Computed values

Crystal & Symmetry & Method & Result \\
\hline
Li2ZrF6 & P-31m & PBE & calculated least direct gap 6.84 eV \\
HfZrP & P63mc & r2SCAN & calculated band gap 0.00 eV \\